{"compound": "AuLi₄", "space_group": "I4/m", "method": "WC", "near-Fermi-level density of states (DOS, window half-width ≈ 0.4 eV) [states/eV per atom]": 0.347}
{"compound": "CaAg₂Ga₂", "space_group": "P4/nmm", "system": "neutral interstitial N atom, simulation box of 30 atoms", "method": "HSE06 hybrid DFT", "near-Fermi-level density of states (DOS, window half-width ≈ 0.4 eV) [states/eV per atom]": 0.329}
{"compound": "Nb₃Au₂", "space_group": "I4/mmm", "system": "W replacing Nb (next to 2 Au and 12 Nb), x_W = 16.7%", "method": "LDA (VWN)", "near-Fermi-level density of states (DOS, window half-width ≈ 0.4 eV) [states/eV per atom]": 0.606}
{"compound": "Ti₃WAl₂C₂", "space_group": "P3m1", "method": "DFT-LDA", "near-Fermi-level density of states (DOS, window half-width ≈ 0.4 eV) [states/eV per atom]": 0.400}
{"compound": "Pt₃In₂", "space_group": "P6₃/mmc", "method": "DFT (PBEsol)", "near-Fermi-level density of states (DOS, window half-width ≈ 0.4 eV) [states/eV per atom]": 0.224}
{"compound": "BaPdZn₂", "space_group": "R3m", "system": "Hg replacing Zn (site 2 of 2), 1-in-16 replacement", "method": "r2SCAN+SOC", "near-Fermi-level density of states (DOS, window half-width ≈ 0.4 eV) [states/eV per atom]": 0.506}
{"compound": "ordered LaZn₂Sn₀.₅Ge₁.₅", "space_group": "C222", "system": "In replacing Ge (4-fold site), 1-in-9 replacement", "method": "DFT (PBEsol)", "near-Fermi-level density of states (DOS, window half-width ≈ 0.4 eV) [states/eV per atom]": 0.408}
{"compound": "Zr3NiAuCuAl3", "space_group": "P3", "method": "DFT (PBEsol)", "near-Fermi-level density of states (DOS, window half-width ≈ 0.4 eV) [states/eV per atom]": 0.530}
{"compound": "Ta3W3B4", "space_group": "C2", "system": "neutral B vacancy (site 2 of 3), 30-atom cell", "method": "SOGGA11", "near-Fermi-level density of states (DOS, window half-width ≈ 0.4 eV) [states/eV per atom]": 0.301}
{"compound": "MgPt₅As", "space_group": "P4/mmm", "system": "Cd replacing Mg, 1-in-4 replacement", "method": "rSCAN", "near-Fermi-level density of states (DOS, window half-width ≈ 0.4 eV) [states/eV per atom]": 0.424}
{"compound": "SrIrGaO₆", "space_group": "P312", "method": "r2SCAN+SOC", "near-Fermi-level density of states (DOS, window half-width ≈ 0.4 eV) [states/eV per atom]": 0.522}
{"compound": "Sr₃Sn₅", "space_group": "Cmcm", "system": "Ga replacing Sn (11-fold site), 1-in-20 replacement", "method": "DFT (PBEsol)", "near-Fermi-level density of states (DOS, window half-width ≈ 0.4 eV) [states/eV per atom]": 0.407}
{"compound": "HfFeCo₄", "space_group": "F4̄3m", "system": "neutral antisite Fe on the Hf sublattice, simulation box of 24 atoms", "method": "HSE06 hybrid DFT", "near-Fermi-level density of states (DOS, window half-width ≈ 0.4 eV) [states/eV per atom]": 0.435, "spin polarization near the Fermi level [%]": -29.60, "total magnetization of the cell [μB]": 41.52, "highest spin magnetic moment among all atomic sites [μB]": 3.351}
{"compound": "A15 Nb₃Al", "system": "Ru replacing Nb, 1-in-24 replacement", "method": "mBEEF", "near-Fermi-level density of states (DOS, window half-width ≈ 0.4 eV) [states/eV per atom]": 1.120}
{"compound": "WAlO₄", "space_group": "Cmmm", "method": "DFT-LDA", "near-Fermi-level density of states (DOS, window half-width ≈ 0.4 eV) [states/eV per atom]": 0.195}
{"compound": "Ta₂Zn₃Al₃", "space_group": "Pmmm", "system": "neutral antisite Al on the Ta sublattice, simulation box of 32 atoms", "method": "DFT (PBEsol)", "near-Fermi-level density of states (DOS, window half-width ≈ 0.4 eV) [states/eV per atom]": 0.318}